Calculated properties

Cs₄RhO₄ (C2/m, no. 12), (010) surface plane, 13.2 Å film | HSE06 hybrid DFT | valence band maximum below the vacuum level 4.31 eV
MgHgSe2 (Cm), (010) surface, 10.7 Å film | r2SCAN meta-GGA | valence band maximum below the vacuum level 6.02 eV
Fr₂MgF₄ (I4/mmm, no. 139), (100) surface plane, 6.3 Å film | HSE06 hybrid DFT | valence band maximum below the vacuum level 6.75 eV
Ga5As2Sb3 (I-4m2), (100) surface, 6.3 Å film | HSE06 hybrid DFT | valence band maximum below the vacuum level 4.95 eV
HfPt₂Se₃Te₃ (Cm, no. 8), two-dimensional (2D) nanosheet, 1 layer | HSE06+D3(BJ) (remark: doubtful: this k-mesh is coarse for a metal) | valence band maximum below the vacuum level 4.93 eV
CsCdInP₂ (C2/m, no. 12), (100) surface plane, 13.7 Å film | sX-LDA | valence band maximum below the vacuum level 3.94 eV
GeAsSe, P_As center in a sheet, 1 in 12 | DFT (PBEsol) | valence band maximum below the vacuum level 4.67 eV
Ge₃N₄, slab cut parallel to the (0001) plane, about 8 Å thick | DFT (PBEsol) | valence band maximum below the vacuum level 6.01 eV
KP (P2₁2₁2₁, no. 19), (100) surface plane, 6.0 Å film | PBEsol+D3(BJ) | valence band maximum below the vacuum level 2.63 eV
PbTe₂ (Pa3̄, no. 205), (001) surface plane, 7.6 Å film | HSE06 hybrid DFT | valence band maximum below the vacuum level 4.71 eV
CaAuSb (P6₃mc, no. 186), (112̄0) surface plane, 9.3 Å film | HSE06 hybrid DFT | valence band maximum below the vacuum level 3.77 eV
Sb₂S₃ (P2₁/m, no. 11), two-dimensional (2D) nanosheet, 1 layer | r²SCAN+D3(BJ) | valence band maximum below the vacuum level 5.24 eV
HfZrSnS6 (R3), sheet, 2 layers | TASK | valence band maximum below the vacuum level 7.11 eV
Au₂BrI, two-dimensional (2D) nanosheet | MS2 (remark: doubtful) | valence band maximum below the vacuum level 4.89 eV
InGaNAs (Pmc2₁, no. 26), (110) surface plane, 6.6 Å film | HISS+SOC | valence band maximum below the vacuum level 5.87 eV
CuAlSTe (Cc, no. 9), (010) surface plane, 15.9 Å film | r²SCAN+D3(BJ)+SOC | valence band maximum below the vacuum level 5.33 eV
SrInBF₆ (P1, no. 1), two-dimensional (2D) nanosheet, 1 layer | HSE06 hybrid DFT (remark: doubtful) | valence band maximum below the vacuum level 7.69 eV
Ge (P4₂/mnm, no. 136), (101) surface plane, 9.7 Å film, hydrogen-capped | DFT (PBEsol) | valence band maximum below the vacuum level 5.03 eV
La₆PAs₅ (C2/m, no. 12), (010) surface plane, 12.9 Å film | r2SCAN meta-GGA | valence band maximum below the vacuum level 3.46 eV
GaAlN₂ (Pna2₁, no. 33), (010) surface plane, 9.4 Å film | LAK | valence band maximum below the vacuum level 6.10 eV
Rb4BeP2, (11-20) film, about 9 Å thick (on the ordered crystal's own axes), with Sn for the outermost Be | PBEsol+D3(BJ) | valence band maximum below the vacuum level 2.68 eV
MgV2O2F8 (C2/m), sheet, 3 layers | r²SCAN+D3(BJ) | valence band maximum below the vacuum level 10.22 eV
ScInS₂, slab cut parallel to the (112̄0) plane, about 7 Å thick (on the ordered crystal's own axes), with O for the outermost S | DFT (PBEsol) | valence band maximum below the vacuum level 4.51 eV
MgAg₂SiTe₄ (I4̄2m, no. 121), (100) surface plane, 15.7 Å film | SCAN | valence band maximum below the vacuum level 5.73 eV